First-principles data

hexagonal BaCmSi$_{4}$N$_{7}$ (P6$_{3}$mc, hexagonal) by DFT-r2SCAN → calculated band gap with spin-orbit coupling 2.49 eV